crystal & space group & case & theory & remark & result \\
\hline
La₃ScO₆ & R3̄ & H interstitial & the study of a defect in DD-RSH-CAM (with r2SCAN's lattice and size correction) & - & depth of the defect donor level below the conduction band edge (DD-RSH-CAM functional) 2.41 eV; defect acceptor level above the VBM (DD-RSH-CAM) 4.50 eV; min(ET − EV, EC − ET) for the deepest defect level in DD-RSH-CAM 2.41 eV; H⁺ interstitial formation energy for EF at the top of the valence band (DD-RSH-CAM, chemical potential set by H₂ gas) -3.06 eV \\
KBaHgSeSF & Pmmn & missing F atom & a hydrogen-like model (on r2SCAN+rVV10's band mass) & a hydrogen-like estimate & depth of the defect donor level below the conduction band edge (DD-RSH-CAM functional) 0.02 eV; depth of the deepest anion vacancy level from the nearest band edge (DD-RSH-CAM) 0.02 eV \\